Computed values

N in place of one Ta atom 2.2 Å below the Ta(110) surface, N relaxes off the site / rev-vdW-DF2 (remark: this method missed its lab check on pure metals; metastable, as a structure with a displaced host atom lies over 1 eV lower) / substitution energy (N taken from gaseous NH3 minus 3/2 H2, Ta returned to solid Ta) 0.78 eV / segregation energy (from the like site 4.6 Å deep, negative if this site is favored) 0.11 eV
substitutional F at the Mo site 4.6 Å below the Mo/Si-terminated (110) surface of tetragonal MoSi2, structural relaxation displaces fluorine from the site / rev-vdW-DF2 (remark: this method missed its lab check on pure metals) / substitution energy (F taken from gaseous HF minus ½ H2, Mo returned to solid Mo) 4.28 eV